{"formula": "In2GaP2Sb", "sg": "Imm2, #44", "xc": "PET-OMat-S (machine-learned potential)", "Hill-averaged shear modulus GH [GPa]": 30.75, "isotropic Young's modulus in the Voigt–Reuss–Hill (VRH) scheme [GPa]": 77.38, "Poisson's ratio from the Hill-averaged bulk and shear moduli": 0.258, "hardness (Vickers, empirical estimate) [GPa]": 4.644, "longitudinal wave speed cL in a polycrystal [km s⁻¹]": 4.397, "polycrystalline transverse sound velocity [km s⁻¹]": 2.511}
{"formula": "Nb4AsP3", "sg": "C2", "xc": "PET-OMat-S (machine-learned potential)", "Hill-averaged shear modulus GH [GPa]": 99.92, "isotropic Young's modulus in the Voigt–Reuss–Hill (VRH) scheme [GPa]": 252.5}
{"formula": "In4AlGa3N7As", "sg": "Pm, #6", "xc": "PET-MAD-S 1.6 (machine-learned potential)", "Hill-averaged shear modulus GH [GPa]": 68.09, "isotropic Young's modulus in the Voigt–Reuss–Hill (VRH) scheme [GPa]": 176.2}
{"formula": "Pd2CrNiO4", "sg": "P2/m, #10", "xc": "SevenNet-0 (machine-learned potential)", "Hill-averaged shear modulus GH [GPa]": 24.58, "isotropic Young's modulus in the Voigt–Reuss–Hill (VRH) scheme [GPa]": 68.74}